PBEsol on r²SCAN geometries gives scandium at the tungsten position (ScW) in WSi2 (No. 139) (remark: not checked against measurements; may not be converged with the cell's size) a dissolution energy of Sc with elemental bulk Sc and W as reference states of 0.78 eV.

HSE06 predicts that interstitial Zr in monoclinic ZrO2 (P21/c) (net spin 1 μB at charge +3 and 0 μB at charge +2) (remark: such energies were too low in their lab check) has a photon energy of vertical emission on electron capture at charge +3, if radiative of 0.91 eV and a vertical photoionization energy for electron emission from charge state +2 of 2.41 eV.

r²SCAN-D4/SMD//B3LYP-D4 with 12 explicit outer waters gives the one-electron reduction of aqueous [Ce(SO4)(H2O)7]²⁺ to [Ce(SO4)(H2O)7]⁺ (ligand, in any protonation state: sulfate) (remark: the method's mean absolute error on like measurements is 0.30 V; Ce's f orbital was held fixed, which can move it by several kJ/mol) a standard-state reduction potential referenced to SHE of 1.00 V.

r²SCAN on HSE06 geometries predicts that strontium at the gallium position (SrGa) in beta-Ga2O3 (No. 12) (charge +1, spin 1, on the Ga site with 6 O at a mean 2.00 Å, about Cs symmetry, nucleus: Ga with 6 O at 1.93 to 2.08 Å, 4.11 Å from the atom with the most spin, mean of 2 alike) (remark: a lower, rearranged state exists) has a nuclear quadrupole coupling constant (NQCC) of gallium-69 of 18.1 MHz and a spin density integrated over the atom's Voronoi cell of 0.001 electrons.

HSE06 gives the complex formed by sulfur at the arsenic position and copper at the gallium position (SAs–CuGa) in GaAs (energetically preferred configuration in each charge state) a minimum principal component of the elastic dipole tensor for q = 0 (positive = expansive) of -8.2 eV, an intermediate eigenvalue of the elastic dipole tensor in charge state 0 (positive for lattice expansion) of -2.3 eV and a largest principal value of the elastic dipole tensor in charge state 0 (positive for lattice expansion) of -1.8 eV.

r²SCAN on HSE06 geometries predicts that iridium at the silicon position (IrSi) in 4H-SiC (No. 186) (4H polytype, charge -2, spin 3/2, on the hexagonal site of Si, about C3v symmetry, nucleus: Si with 4 C at 1.83 to 1.90 Å, 3.09 Å from the atom with the most spin, mean of 3 alike) (remark: the isotropic part lacks core polarization) has an isotropic part of the ²⁹Si hyperfine tensor of -9.52 MHz and an anisotropic part b of the silicon-29 hyperfine interaction (where A∥ = a + 2b) of -0.38 MHz.

harmonic transition-state theory on r²SCAN+rVV10//rev-vdW-DF2 gives the reaction Cu(dmap)2* + H* → Cu(dmap)* + Hdmap* on Al-terminated θ-CuAl2(001) precovered with 16.4 H per nm² (1.83 nm² cell, Hdmap: 1-dimethylamino-2-propanol, dmap: 1-dimethylamino-2-propoxide) (remark: the same calculation in rev-vdW-DF2 missed its lab check on clean surfaces' barriers; the surface itself rearranges; a bond is so stretched that an adsorbate may be little more than its pieces; the layer rearranges into a higher form than its reference, and a lower one may exist; an adsorbed state may be short-lived; it may split as it lands; the barrier may be far too high, as the path may not begin at the reactant's lowest pose; may include a further rebuilding of the surface; may be too fast, as any rise to the separated fragments isn't counted) a 200 °C forward rate constant per site at unit coverages, log10(k/s⁻¹) of -24.8, a 300 °C forward rate constant per site at unit coverages, log10(k/s⁻¹) of -18.2 and a 400 °C forward rate constant per site at unit coverages, log10(k/s⁻¹) of -13.5.

r2SCAN gives a Ga atom (bonded to 4 O; 3.37 Å from the defect) at an O vacancy (charge +2; the missing O was bonded to 2 Ga and 1 Zn; nearest metals Ga at 2.0 Å, Ga at 2.1 Å, Zn at 2.5 Å, Ga at 3.3 Å and Ga at 3.4 Å) in amorphous Ga-Zn-O with Ga:Zn = 1:1 (remark: not checked against measurements; a learned potential made the glass; without the cell's charged background, about 0.2 eV higher per unit of positive charge; with the core hole its sign may differ) an initial-state Ga 1s core-level binding energy shift relative to the Ga average in the defect-free film of 0.79 eV and a Ga 1s binding energy shift in the initial-state approximation, relative to the same atom without the defect of 0.15 eV.

r²SCAN+rVV10 gives adsorbed dimethylamine on an adsorbate-free TaC(100) surface (molecularly adsorbed at 0.78 per nm²) an adsorbate net charge from Bader analysis of 0.02 e and a ΔWF on adsorption of -0.65 eV.

rev-vdW-DF2 predicts that the surface reaction SiH2I2_ad → SiHI2_ad + H_ad on Si-terminated CoSi2(111) in the presence of 9.0 coadsorbed Cl per nm² (A = 1.12 nm²) (remark: not checked against measurements; the surface itself rearranges; may include a further rebuilding of the surface) has an energy of reaction with all species adsorbed separately of 1.11 eV.

r²SCAN+rVV10 predicts that a bilayer of SnSSe (S-Sn-Se from the bottom) on PtSe2 in AbC AbC stacking (sites lettered from the bottom, anions in capitals, strained to a common lattice) (remark: not checked against measurements) has an interlayer gap Δz between the interfacial atomic planes of 2.955 Å, a potential step (top vacuum minus bottom vacuum) of 345.4 mV, an in-plane rigid-layer mode frequency of 17.9 1/cm, an out-of-plane rigid-layer mode frequency of 24.6 1/cm and an interlayer electron transfer (bottom to top) of -0.19 ×10¹² cm⁻².

PBEsol on HSE06 geometries gives N on O's site next to interstitial Na in α-quartz SiO2 (P3221) (charge -1, spin 1/2, about C1 symmetry, nucleus: Na with 3 O at 2.25 to 2.27 Å and 1 N at 2.28 Å, part of the defect, 2.8 Å from the atom with the most spin) (remark: this charge is never the stable one; the isotropic part lacks core polarization) a ²³Na Fermi contact term of 111 MHz and an anisotropic ²³Na hyperfine constant b (A∥ = a + 2b) of 7.04 MHz.